Computed values

Calculations on Rh3PtB4 (#21) with r²SCAN yield a mean Rh–neighbor distance (4 nearest neighbors) of 2.113 angstrom.